Computed values

Task: estimate the DFT-r2SCAN result for cubic AgAuCd2 (No. 225).
Answer: real part of the relative permittivity at 633 nm -7.5 and imaginary relative permittivity (2nk) at 633 nm 12